Calculated properties

compound	space group	functional	result
C3H6BiN9O	P21/c	r2SCAN+rVV10	occupation n_6s per Bi atom 1.9; band center ε_6s − E_VBM of occupied Bi states -9.08 eV; occupation n_6p per Bi atom 1.5; band center ε_6p − E_VBM of occupied Bi states -5.35 eV; occupation n_2p per C atom 2.8; band center ε_2p − E_VBM of occupied C states -5.13 eV
Sc(OH)Br2·5H2O	#2	r2SCAN+rVV10	occupation n_4p per Br atom 5.6; band center ε_4p − E_VBM of occupied Br states -0.84 eV